Computed values

Calculations on the CH3C(CH2)(O)C(CH)CH2 adsorbate on Ru(10-11) with r2SCAN+rVV10//rev-vdW-DF2 (remark: the same calculation in rev-vdW-DF2 missed its lab check) yield an E_form (ref. CH4(g), H2O(g), H2(g)) of 4.47 eV.